Computed values

monoclinic Si₆ICl₂ in C2/m by r2SCAN+rVV10 with independent particles and HSE06's gap, at 589 nm → birefringence at 589 nm, if that lies below the direct gap 0.209, refractive index at 589 nm, if that lies below the direct gap 2.92
monoclinic zinc phosphorus trisulfide (Zn₂P₂S₆) in C2/m by r2SCAN+rVV10 with independent particles and HSE06's gap, at 589 nm → birefringence at 589 nm, if that lies below the direct gap 0.393, refractive index at 589 nm, if that lies below the direct gap 2.61
monoclinic Hg₃Ge₂O₅ in C2 by r2SCAN with independent particles and HSE06's gap, at 589 nm → birefringence at 589 nm, if that lies below the direct gap 1.562, refractive index at 589 nm, if that lies below the direct gap 2.89
sulvanite-type Cu3TaS4 in P-43m by r2SCAN+rVV10 with independent particles and HSE06's gap, at 589 nm → birefringence at 589 nm, if that lies below the direct gap 0.000, refractive index at 589 nm, if that lies below the direct gap 2.66